r²SCAN+rVV10 predicts that a freestanding (112)-oriented tetragonal HfO2 (P42/nmc) thin film with a thickness of 8 cation layers (+3% biaxially strained bare slab, indexed to a 3.6 × 3.6 × 5.2 Å cell) (remark: not checked against measurements; the film left that phase as it relaxed, and what it became depends on the search) has an excess stress per surface in the direction of the 5.19 Å cell edge (positive values tensile) of -10.48 N/m, an excess stress per surface transverse to the 5.19 Å cell edge (positive values tensile) of 0.78 N/m and an absolute off-diagonal in-plane component of the excess stress tensor per face, with one axis along the 5.19 Å cell edge of 0.01 N/m.